DFT results

formula & space group & case & functional & remark & result \\
\hline
β-Si3N4(0001) with a mixed termination of 6.0 NH2 nm⁻² and 6.0 NH nm⁻² & - & etch step (*N)2(*NH)SiCl + Cl2(g) → (*N)(*NH)SiCl2 + *NCl (Cl2 breaking the Si-N back bond (to *N)), cell area 1.50 nm² & RPBE//r2SCAN+rVV10 & r2SCAN+rVV10 missed its lab check on barriers; a lower path may exist & intrinsic activation barrier (referenced to the adsorbed reactants) 4.01 eV; E_TS (relative to separated reactants) 3.90 eV; back-reaction barrier from an intermediate 0.37 eV; overall energy barrier (largest rise from any state to a later one) 4.05 eV \\
tantalum disilicide (TaSi2) & #180 & free-standing [0001] nanowire (d = 0.65 nm), 15-atom Ta5Si10 repeat unit, axial transport at 300 K & DFT-r2SCAN & not checked against measurements; partly reconstructed from the ideal cut & ballistic conductance 2.00 G₀; Sharvin conductance per unit cross section G_Sh/A 0.469 ×10¹⁵ S/m²; ballistic conductance per unit area normalised by its bulk value 1.41; conductivity relative to bulk at the same constant relaxation time 1.01 \\